{"compound": "TiCrNb16", "space_group": "C2/m", "method": "r²SCAN", "average of the 8 shortest interatomic distances from the Cr site [angstrom]": 2.756}